DFT results

Q: What does N12 give for Pt5S3Se6Te [P3m1]?
A: The density of states within about 0.4 eV of the Fermi energy is 0.295 states/eV per atom.

Task: estimate the SG4 result for intermetallic Ag5Al7 [Amm2].
Answer: density of states within about 0.4 eV of the Fermi energy 0.295 states/eV per atom

Task: estimate the hybrid DFT (HSE06) result for GeSi10C5 [P3m1] (P = 12 GPa).
Answer: density of states within about 0.4 eV of the Fermi energy 0.181 states/eV per atom

Q: What does hybrid DFT (HSE06) give for the zirconium silicide ZrSi3 [Pm-3m]?
A: The density of states within about 0.4 eV of the Fermi energy is 0.386 states/eV per atom.

Task: estimate the vdW-DF2 result for the scandium zirconium oxide Sc4ZrO [C2/c].
Answer: density of states within about 0.4 eV of the Fermi energy 1.201 states/eV per atom

Task: estimate the GFN1-xTB (tight binding) result for Ge7Si4C3 [R3m] (biaxial ε∥ = +1.6%, (0001) plane).
Answer: density of states within about 0.4 eV of the Fermi energy 0.125 states/eV per atom

Task: estimate the DFT (PBEsol) result for Ba2SrFe3O9 [P-3m1] (+2.25% shear strain between [11-20] and [1-100]).
Answer: density of states within about 0.4 eV of the Fermi energy 0.246 states/eV per atom, spin polarisation near the Fermi level -28.06 %, highest spin magnetic moment among all atomic sites 2.756 μB, strain energy per atom 1.921 meV per atom and shear stress 2.389 GPa

Task: estimate the r²SCAN+D3(BJ) result for Zr2Se3Te [P-6m2].
Answer: density of states within about 0.4 eV of the Fermi energy 0.401 states/eV per atom

Task: estimate the DFT (r2SCAN) result for AgCr4MnSe8 [F-43m] (-0.8% biaxial strain in the (001) plane).
Answer: density of states within about 0.4 eV of the Fermi energy 0.236 states/eV per atom, spin polarisation near the Fermi level 76.27 % and highest spin magnetic moment among all atomic sites 4.108 μB

Task: estimate the AM05 result for FePt2Zn [Pmmm] (spins parallel).
Answer: density of states within about 0.4 eV of the Fermi energy 0.620 states/eV per atom, spin polarisation near the Fermi level -55.76 % and highest spin magnetic moment among all atomic sites 3.003 μB

Q: What does DFT (r2SCAN) give for intermetallic Fe14AlSn [Cmmm] (biaxial ε∥ = -1%, (010) plane)?
A: The density of states within about 0.4 eV of the Fermi energy is 0.619 states/eV per atom, the spin polarisation near the Fermi level is -46.71 % and the highest spin magnetic moment among all atomic sites is 2.902 μB.

Q: What does hybrid DFT (HSE06) give for intermetallic Co3Au3Sn2 [Pm] (under uniaxial strain of +2% in the [010] direction)?
A: The density of states within about 0.4 eV of the Fermi energy is 0.271 states/eV per atom and the highest spin magnetic moment among all atomic sites is 1.900 μB.

Task: estimate the DFT (r2SCAN) result for Ca3La6BC2Pb3 [C2/m].
Answer: density of states within about 0.4 eV of the Fermi energy 0.438 states/eV per atom

Q: What does DFT-LDA give for the lanthanum niobium zirconium oxide La4NbZrO10 [Amm2]?
A: The density of states within about 0.4 eV of the Fermi energy is 0.389 states/eV per atom.

Q: What does vdW-DF3-opt1 give for intermetallic Ir6GaAl5 [Cmmm]?
A: The density of states within about 0.4 eV of the Fermi energy is 0.387 states/eV per atom.

Q: What does MGGAC give for Mo6W5Ru [Immm] (on the lattice of Ta6W5Ru)?
A: The density of states within about 0.4 eV of the Fermi energy is 0.771 states/eV per atom.

Q: What does vdW-DF-cx give for intermetallic TaCu6Al5 [Cmmm] (biaxial ε∥ = +0.8%, (001) plane)?
A: The density of states within about 0.4 eV of the Fermi energy is 0.394 states/eV per atom.

Q: What does vdW-DF-C09 give for Nb12InAl3 [Pmmm] (+1.5% uniaxial strain along [010], other dimensions held) (remark: doubtful: the average over energy may be far from the value at the Fermi level itself, and can even change the other way)?
A: The density of states within about 0.4 eV of the Fermi energy is 1.210 states/eV per atom.

Q: What does DFT (r2SCAN) give for Sc2CrNi9 [P4/mmm] (+1% uniaxial strain along [001])?
A: The density of states within about 0.4 eV of the Fermi energy is 0.821 states/eV per atom, the spin polarisation near the Fermi level is 49.76 % and the highest spin magnetic moment among all atomic sites is 2.185 μB.

Task: estimate the DFT-LDA result for the strontium tantalum sulfide Sr6TaS8 [Fm-3m].
Answer: density of states within about 0.4 eV of the Fermi energy 0.400 states/eV per atom

Q: What does r²SCAN+SOC give for Ba3Cr2O8 [R-3m] (remark: doubtful: the cell's symmetry or starting geometry may have kept it from a lower structure)?
A: The density of states within about 0.4 eV of the Fermi energy is 0.398 states/eV per atom and the highest spin magnetic moment among all atomic sites is 0.973 μB.

Q: What does hybrid DFT (HSE06) give for the zirconium niobium silver antimonide ZrNbAg12Sb2 [I4/mmm]?
A: The density of states within about 0.4 eV of the Fermi energy is 0.476 states/eV per atom.

Task: estimate the hybrid DFT (HSE06) result for the zirconium cobalt silicide ZrCoSi [Pnma].
Answer: density of states within about 0.4 eV of the Fermi energy 0.462 states/eV per atom

Task: estimate the r²SCAN+D3(BJ) result for TaNb5C3Te6 [Cm].
Answer: density of states within about 0.4 eV of the Fermi energy 0.293 states/eV per atom, G_VRH 30.93 GPa, Young's modulus E in the Hill approximation 79.17 GPa and Poisson's ratio (Voigt–Reuss–Hill average) 0.280